At the LAK on r2SCAN geometries level, an In atom (with a share of the trapped electrons; neighbours O at 2.14, 2.18 and 2.29 Å; nearest metal In at 2.84 Å; 3.81 Å from the defect) at an O vacancy holding one H (charge -1; as H on metal; the missing O was bonded to 1 In, 1 Ga and 2 Zn; nearest metals Zn at 1.6 Å, Zn at 1.9 Å, Ga at 2.2 Å, In at 2.6 Å and Ga at 3.0 Å) in amorphous InGaZnO4 cooled from the melt at 3 K/ps (remark: such values missed their lab check, which had only other elements; a learned potential made the glass; metals trap two of the electrons, and in HSE06 such forms are almost never as stable as charge +1) shows a quadrupole coupling C_Q of ¹¹⁵In of -335 MHz and a field-gradient asymmetry η of 0.69.